Crystal & Space group & Case & Method & Result \\
\hline
In$_2$Ga$_3$As$_4$Sb & #160 & - & PET-OMat-S (machine-learned potential) & bulk modulus 50 GPa \\
CuCo$_2$Sn$_2$ & #51 & under biaxial strain of -0.8% in the (100) plane & optB88-vdW & calculated band gap 0.00 eV \\